Calculated properties

amorphous SiO2 with 4.1 Si-CH3 per nm², tricarbonyl(trimethylenemethane)ruthenium adsorbed, 1.45 nm² cell
functional: ωB97M-V//r2SCAN+rVV10
remark: not checked against measurements; one patch of a glass that a learned potential made; the slab may have a lower form
energy change on adsorption of the intact molecule (negative if bound): -0.58 eV